Calculated properties

* Ce2Pt2In [P4/mbm]: r2SCAN volumetric mass density 11.06 g cm⁻³, signed distance to the hull of all other phases (positive above) 3 meV atom⁻¹, cohesion energy 5.46 eV/atom, Fermi-level density of states 1.40 per eV per atom